Ru (P63/mmc), cleavage through a sheet of Fe on Ru sites in the (0001) plane, 3.95 Fe per nm² or 1 per 4 primitive cells of the plane, neutral cell, cut between atomic planes 2.13 Å apart, with Fe on the relaxed surface after cleaving
functional: r2SCAN meta-GGA
q_Bader(Fe): 0.47 e
minimum Fe-Ru distance: 2.59 Å
z(Fe) − z(topmost host atom): 0.03 Å
local magnetic moment on Fe: 3.12 μ_B

tetragonal Nb4N3 (I4/mmm), iron interstitial
functional: r2SCAN meta-GGA
q_Bader(Fe): -1.16 e
local magnetic moment on Fe: 0 μ_B
relaxation volume ΔV_rel: 11.1 Å3
minimum Fe-Nb distance: 2.20 Å